Computed values

AgCd2P2O8 [P-1]; r²SCAN shifted to the HSE06 gap; calculated onset–gap separation (E_onset − E_gap) 0.07 eV; photon energy hν at the 10 per micron onset of direct absorption 2.98 eV; 589 nm absorption coefficient due to k-conserving transitions 0.00 per μm; η_max of an ideal 0.5 μm thick solar cell (direct transitions only) 7.7 %
WY3O7 [C2221]; r²SCAN+U shifted to the HSE06 gap; calculated onset–gap separation (E_onset − E_gap) 0.69 eV; photon energy hν at the 10 per micron onset of direct absorption 4.14 eV; 589 nm absorption coefficient due to k-conserving transitions 2.7 per μm; η_max of an ideal 0.5 μm thick solar cell (direct transitions only) 7.2 %
InPbBr3 [P21/m]; r²SCAN+rVV10 shifted to the HSE06 gap; calculated onset–gap separation (E_onset − E_gap) 0.05 eV; photon energy hν at the 10 per micron onset of direct absorption 3.40 eV; 589 nm absorption coefficient due to k-conserving transitions 0.00 per μm; η_max of an ideal 0.5 μm thick solar cell (direct transitions only) 7.5 %
Rh2PbNa2O6 [C2/m]; r²SCAN shifted to the HSE06 gap; calculated onset–gap separation (E_onset − E_gap) 0.41 eV; photon energy hν at the 10 per micron onset of direct absorption 2.82 eV; 589 nm absorption coefficient due to k-conserving transitions 0.00 per μm; η_max of an ideal 0.5 μm thick solar cell (direct transitions only) 7.5 %
ScTlI4 [C2/m]; r²SCAN+rVV10 shifted to the HSE06 gap; calculated onset–gap separation (E_onset − E_gap) 0.56 eV; photon energy hν at the 10 per micron onset of direct absorption 3.06 eV; 589 nm absorption coefficient due to k-conserving transitions 0.041 per μm; η_max of an ideal 0.5 μm thick solar cell (direct transitions only) 10.3 %
MoRb6P4 [P63mc]; r²SCAN+rVV10 shifted to the HSE06 gap; calculated onset–gap separation (E_onset − E_gap) 0.40 eV; photon energy hν at the 10 per micron onset of direct absorption 1.98 eV; 589 nm absorption coefficient due to k-conserving transitions 29 per μm; η_max of an ideal 0.5 μm thick solar cell (direct transitions only) 22.4 %
AgBi3Se5 [C2/m]; r²SCAN+rVV10 shifted to the HSE06 gap; calculated onset–gap separation (E_onset − E_gap) 0.49 eV; photon energy hν at the 10 per micron onset of direct absorption 1.74 eV; 589 nm absorption coefficient due to k-conserving transitions 30 per μm; η_max of an ideal 0.5 μm thick solar cell (direct transitions only) 19.1 %
LiGa3I4 [I4/mmm]; r²SCAN+rVV10 shifted to the HSE06 gap; calculated onset–gap separation (E_onset − E_gap) 0.22 eV; photon energy hν at the 10 per micron onset of direct absorption 2.61 eV; 589 nm absorption coefficient due to k-conserving transitions 1.9 per μm; η_max of an ideal 0.5 μm thick solar cell (direct transitions only) 22.9 %
N2H8MoF6 [P-3m1]; r²SCAN+U+rVV10 shifted to the HSE06 gap; calculated onset–gap separation (E_onset − E_gap) 3.27 eV; photon energy hν at the 10 per micron onset of direct absorption 5.51 eV; 589 nm absorption coefficient due to k-conserving transitions 0.00 per μm; η_max of an ideal 0.5 μm thick solar cell (direct transitions only) 1.8 %
InCe2Br8 [C2/m]; r²SCAN+U shifted to the HSE06 gap; calculated onset–gap separation (E_onset − E_gap) 0.21 eV; photon energy hν at the 10 per micron onset of direct absorption 0.89 eV; 589 nm absorption coefficient due to k-conserving transitions 0.12 per μm; η_max of an ideal 0.5 μm thick solar cell (direct transitions only) 13.4 %
RuLaH5 [Immm]; r²SCAN shifted to the HSE06 gap; calculated onset–gap separation (E_onset − E_gap) 0.62 eV; photon energy hν at the 10 per micron onset of direct absorption 3.76 eV; 589 nm absorption coefficient due to k-conserving transitions 0.00 per μm; η_max of an ideal 0.5 μm thick solar cell (direct transitions only) 12.5 %
VY3Li3S8 [R-3m]; r²SCAN shifted to the HSE06 gap; calculated onset–gap separation (E_onset − E_gap) 0.05 eV; photon energy hν at the 10 per micron onset of direct absorption 2.36 eV; 589 nm absorption coefficient due to k-conserving transitions 8.5 per μm; η_max of an ideal 0.5 μm thick solar cell (direct transitions only) 28.1 %
Sr2GeSe4 [P21]; r²SCAN+rVV10 shifted to the HSE06 gap; calculated onset–gap separation (E_onset − E_gap) 0.05 eV; photon energy hν at the 10 per micron onset of direct absorption 3.21 eV; 589 nm absorption coefficient due to k-conserving transitions 0.00 per μm; η_max of an ideal 0.5 μm thick solar cell (direct transitions only) 9.1 %
Ba2SnAsP [P21/m]; r²SCAN+rVV10 shifted to the HSE06 gap; calculated onset–gap separation (E_onset − E_gap) 0.20 eV; photon energy hν at the 10 per micron onset of direct absorption 1.88 eV; 589 nm absorption coefficient due to k-conserving transitions 22 per μm; η_max of an ideal 0.5 μm thick solar cell (direct transitions only) 10.6 %
C3H8Cl5N2NaO2Os [P-1]; r²SCAN+rVV10 shifted to the HSE06 gap; calculated onset–gap separation (E_onset − E_gap) 0.62 eV; photon energy hν at the 10 per micron onset of direct absorption 2.66 eV; 589 nm absorption coefficient due to k-conserving transitions 0.00 per μm; η_max of an ideal 0.5 μm thick solar cell (direct transitions only) 9.8 %
AuYOTe [P4/nmm]; r²SCAN shifted to the HSE06 gap; calculated onset–gap separation (E_onset − E_gap) 0.13 eV; photon energy hν at the 10 per micron onset of direct absorption 1.94 eV; 589 nm absorption coefficient due to k-conserving transitions 11 per μm; η_max of an ideal 0.5 μm thick solar cell (direct transitions only) 28.4 %
HfAgRbS3 [P21/m]; r²SCAN shifted to the HSE06 gap; calculated onset–gap separation (E_onset − E_gap) 0.71 eV; photon energy hν at the 10 per micron onset of direct absorption 3.30 eV; 589 nm absorption coefficient due to k-conserving transitions 0.35 per μm; η_max of an ideal 0.5 μm thick solar cell (direct transitions only) 12.0 %
HgTlLi2F8 [I-4m2]; r²SCAN shifted to the HSE06 gap; calculated onset–gap separation (E_onset − E_gap) 0.06 eV; photon energy hν at the 10 per micron onset of direct absorption 1.88 eV; 589 nm absorption coefficient due to k-conserving transitions 23 per μm; η_max of an ideal 0.5 μm thick solar cell (direct transitions only) 24.2 %
BiSrLiS3 [P21/m]; r²SCAN shifted to the HSE06 gap+SOC; calculated onset–gap separation (E_onset − E_gap) 0.05 eV; photon energy hν at the 10 per micron onset of direct absorption 2.38 eV; 589 nm absorption coefficient due to k-conserving transitions 2.8 per μm; η_max of an ideal 0.5 μm thick solar cell (direct transitions only) 22.4 %
ZrMnTe3 [P21/m]; r²SCAN+rVV10 shifted to the HSE06 gap; calculated onset–gap separation (E_onset − E_gap) 0.09 eV; photon energy hν at the 10 per micron onset of direct absorption 1.26 eV; 589 nm absorption coefficient due to k-conserving transitions 34 per μm; η_max of an ideal 0.5 μm thick solar cell (direct transitions only) 11.9 %
Bi2Mg2Ra [P-3m1]; r²SCAN+rVV10 shifted to the HSE06 gap; calculated onset–gap separation (E_onset − E_gap) 0.16 eV; photon energy hν at the 10 per micron onset of direct absorption 1.92 eV; 589 nm absorption coefficient due to k-conserving transitions 22 per μm; η_max of an ideal 0.5 μm thick solar cell (direct transitions only) 24.4 %
SnSr4Te5 [I4/mmm]; r²SCAN+rVV10 shifted to the HSE06 gap; calculated onset–gap separation (E_onset − E_gap) 0.00 eV; photon energy hν at the 10 per micron onset of direct absorption 1.55 eV; 589 nm absorption coefficient due to k-conserving transitions 34 per μm; η_max of an ideal 0.5 μm thick solar cell (direct transitions only) 32.6 %
WSrON2 [Pmc21]; r²SCAN shifted to the HSE06 gap; calculated onset–gap separation (E_onset − E_gap) 1.01 eV; photon energy hν at the 10 per micron onset of direct absorption 2.54 eV; 589 nm absorption coefficient due to k-conserving transitions 0.32 per μm; η_max of an ideal 0.5 μm thick solar cell (direct transitions only) 9.2 %
PuCsBr2Cl6 [P-1]; r²SCAN+rVV10 shifted to the HSE06 gap; calculated onset–gap separation (E_onset − E_gap) 0.34 eV; photon energy hν at the 10 per micron onset of direct absorption 2.90 eV; 589 nm absorption coefficient due to k-conserving transitions 3.1 per μm; η_max of an ideal 0.5 μm thick solar cell (direct transitions only) 18.6 %
Ba2UPuS6 [P21/c]; r²SCAN+rVV10 shifted to the HSE06 gap; calculated onset–gap separation (E_onset − E_gap) 0.06 eV; photon energy hν at the 10 per micron onset of direct absorption 2.19 eV; 589 nm absorption coefficient due to k-conserving transitions 7.5 per μm; η_max of an ideal 0.5 μm thick solar cell (direct transitions only) 25.5 %
CuYBaSe3 [P21/m]; r²SCAN+rVV10 shifted to the HSE06 gap; calculated onset–gap separation (E_onset − E_gap) 0.84 eV; photon energy hν at the 10 per micron onset of direct absorption 3.25 eV; 589 nm absorption coefficient due to k-conserving transitions 0.41 per μm; η_max of an ideal 0.5 μm thick solar cell (direct transitions only) 11.4 %
RbSbS3 [P21]; r²SCAN+rVV10 shifted to the HSE06 gap; calculated onset–gap separation (E_onset − E_gap) 0.18 eV; photon energy hν at the 10 per micron onset of direct absorption 3.08 eV; 589 nm absorption coefficient due to k-conserving transitions 0.00 per μm; η_max of an ideal 0.5 μm thick solar cell (direct transitions only) 8.6 %
Cs2PdBi2 [Cmcm]; r²SCAN+rVV10 shifted to the HSE06 gap; calculated onset–gap separation (E_onset − E_gap) 0.28 eV; photon energy hν at the 10 per micron onset of direct absorption 1.36 eV; 589 nm absorption coefficient due to k-conserving transitions 42 per μm; η_max of an ideal 0.5 μm thick solar cell (direct transitions only) 23.8 %
HgFe2S2 [I4/mmm]; r²SCAN+rVV10 shifted to the HSE06 gap; calculated onset–gap separation (E_onset − E_gap) 0.26 eV; photon energy hν at the 10 per micron onset of direct absorption 2.48 eV; 589 nm absorption coefficient due to k-conserving transitions 2.4 per μm; η_max of an ideal 0.5 μm thick solar cell (direct transitions only) 23.4 %
FeGe2O4 [Imma]; r²SCAN+U shifted to the HSE06 gap; calculated onset–gap separation (E_onset − E_gap) 0.68 eV; photon energy hν at the 10 per micron onset of direct absorption 2.68 eV; 589 nm absorption coefficient due to k-conserving transitions 0.00 per μm; η_max of an ideal 0.5 μm thick solar cell (direct transitions only) 10.6 %
VFeFrF6 [Imma]; r²SCAN+U shifted to the HSE06 gap; calculated onset–gap separation (E_onset − E_gap) 0.01 eV; photon energy hν at the 10 per micron onset of direct absorption 6.38 eV; 589 nm absorption coefficient due to k-conserving transitions 0.00 per μm; η_max of an ideal 0.5 μm thick solar cell (direct transitions only) 1.3 %
CrRbSe2 [R3m]; r²SCAN shifted to the HSE06 gap; calculated onset–gap separation (E_onset − E_gap) 0.51 eV; photon energy hν at the 10 per micron onset of direct absorption 2.37 eV; 589 nm absorption coefficient due to k-conserving transitions 0.00 per μm; η_max of an ideal 0.5 μm thick solar cell (direct transitions only) 14.0 %